Simulation summary

AuTaBr₆ (R3̄, rhombohedral), 4 GPa
functional: mTASK
conduction-band effective mass: 0.80 mₑ

C₁₀H₄Cl₂N₄S₄ (P2₁/c, monoclinic)
functional: rVV10
conduction-band effective mass: 1.42 mₑ

Cu₂ZnSnS₄ (CZTS) (Pmn2₁, orthorhombic)
functional: r²SCAN
conduction-band effective mass: 0.12 mₑ

Hg₂Be₄S₃Se₃ (P3m1, trigonal)
functional: HSE06
conduction-band effective mass: 0.27 mₑ

Ba₂InGaO₅ (Cm, monoclinic), +0.5% equibiaxial strain in (001)
functional: SG4
conduction-band effective mass: 0.32 mₑ

orthorhombic tridymite (silica) (C222₁, orthorhombic), uniaxially strained by +1% along [100]
functional: MS-B86bl
conduction-band effective mass: 0.57 mₑ
measured: SiO2 (amorphous): electron mass 0.5 m_e (film, tunnelling effective mass, thermally grown thin oxide, Fowler-Nordheim tunnelling)

SeOI₂ (P2₁/m, monoclinic), lattice parameters set to SOI₂ values
functional: AK13
conduction-band effective mass: 1.01 mₑ

K₄InBrCl₄ (Cm, monoclinic), +1.2% equibiaxial strain in (001)
functional: r²SCAN
remark: doubtful
conduction-band effective mass: 0.67 mₑ

CaSn₂Te₃ (Immm, orthorhombic)
functional: WC
conduction-band effective mass: 0.13 mₑ

Cs₂PdF₃I (Amm2, orthorhombic)
functional: HSE06
remark: doubtful
conduction-band effective mass: 1.37 mₑ

RbBr (rubidium bromide) (R3m, rhombohedral), lattice parameters set to RbCl values
functional: r2SCAN+D3(BJ)-ATM
conduction-band effective mass: 0.36 mₑ

GdNbO₄ (gadolinium niobate) (C2/c, monoclinic)
functional: GGA-PBEsol
remark: doubtful
conduction-band effective mass: 3.00 mₑ